{"formula": "IrCoGe2", "sg": "P4/mmm", "case": "(110) surface, 8.2 Å film", "xc": "vdW-DF2", "electron work function [eV]": 5.0}
{"formula": "AuLaPtSi2", "case": "(100)-oriented film, thickness ≈ 11 Å, indices referred to the ordered cell", "xc": "DFT-PBEsol", "electron work function [eV]": 4.2}
{"formula": "NbW4", "sg": "C2/m, no. 12", "case": "(1 0 0)-oriented surface, slab thickness = 6.5 Å", "xc": "r²SCAN+SOC", "electron work function [eV]": 4.3}
{"formula": "CuMn4Ti5", "sg": "P4/mmm, no. 123", "case": "(1 1 0)-oriented surface, slab thickness = 6.3 Å", "xc": "DFT-PBEsol", "remark": "doubtful", "electron work function [eV]": 4.5}
{"formula": "Ca3PdCu", "case": "(010) film, about 8 Å thick (on the ordered crystal's own axes), with Ba for the outermost Ca", "xc": "DFT-PBEsol", "electron work function [eV]": 2.5}
{"formula": "HfCu2", "sg": "P6/mmm", "case": "(11-20) surface, 6.3 Å film", "xc": "DFT (r2SCAN)", "electron work function [eV]": 4.3}
{"formula": "Hf2Sc8Zr", "sg": "P-1, no. 2", "case": "(1 1 0)-oriented surface, slab thickness = 8.6 Å", "xc": "DFT (LDA)", "electron work function [eV]": 2.6}
{"formula": "Ag5Se4", "sg": "I4/m, no. 87", "case": "(0 0 1)-oriented surface, slab thickness = 8.6 Å", "xc": "vdW-DF-C09", "electron work function [eV]": 5.4}
{"formula": "Hf4TiN4", "sg": "I4/m", "case": "(001) surface, 6.8 Å film", "xc": "TM", "electron work function [eV]": 2.9}
{"formula": "IrMg3Y3Zn2", "sg": "P-62m, no. 189", "case": "(10-10)-oriented surface, slab thickness = 18.5 Å", "xc": "optB88-vdW", "electron work function [eV]": 3.2}
{"formula": "MnGeTe3", "sg": "R-3", "case": "sheet, 2 layers", "xc": "DFT (LDA)", "electron work function [eV]": 5.0}
{"formula": "BPt", "sg": "P-3m1, no. 164", "case": "(11-20)-oriented surface, slab thickness = 6.1 Å", "xc": "DFT-PBEsol", "electron work function [eV]": 5.1}
{"formula": "Sc3PdAl3Si2", "sg": "P-62m", "case": "(10-10) surface, 5.7 Å film", "xc": "hybrid DFT (HSE06)", "electron work function [eV]": 3.6}
{"formula": "Ag5Ti2", "sg": "I4/mmm, no. 139", "case": "(1 1 0)-oriented surface, slab thickness = 4.1 Å", "xc": "WC", "electron work function [eV]": 4.0}
{"formula": "MnNb8", "sg": "I4/mmm, no. 139", "case": "(1 0 0)-oriented surface, slab thickness = 9.7 Å", "xc": "r²SCAN+rVV10", "electron work function [eV]": 3.8}
{"formula": "LaRhSn3", "sg": "I4mm", "case": "(100) surface, 7.1 Å film", "xc": "DFT-PBEsol", "electron work function [eV]": 4.1}
{"formula": "As2Rh2Sr", "sg": "P2_1/c, no. 14", "case": "(1 1 0)-oriented surface, slab thickness = 7.8 Å", "xc": "rev-vdW-DF2", "electron work function [eV]": 4.2}
{"formula": "Ir2Sc3Sn", "sg": "P4/mmm, no. 123", "case": "(1 1 0)-oriented surface, slab thickness = 8.8 Å", "xc": "DFT-PBEsol", "electron work function [eV]": 3.9}
{"formula": "NTi2Zn", "sg": "P6_3/mmc, no. 194", "case": "(10-10)-oriented surface, slab thickness = 10.3 Å", "xc": "hybrid DFT (HSE06)", "electron work function [eV]": 4.0}
{"formula": "Sc2SeSi", "sg": "Cmcm, no. 63", "case": "(0 1 0)-oriented surface, slab thickness = 10.4 Å", "xc": "MS0", "electron work function [eV]": 3.4}
{"formula": "Ti3W4", "sg": "Fmm2, no. 42", "case": "(1 0 0)-oriented surface, slab thickness = 7.9 Å", "xc": "HISS", "electron work function [eV]": 3.7}
{"formula": "ZnInSn", "sg": "F-43m", "case": "(110) surface, 13.9 Å film", "xc": "r²SCAN+rVV10", "electron work function [eV]": 4.3}
{"formula": "Ca2NiCu", "sg": "R3m", "case": "(11-20) surface, 4.0 Å film", "xc": "DFT-PBEsol", "electron work function [eV]": 3.3}
{"formula": "InSb", "case": "(110)-oriented film, ca. 8 Å thick, outermost antimony exchanged for nitrogen", "xc": "DFT-PBEsol", "electron work function [eV]": 4.3}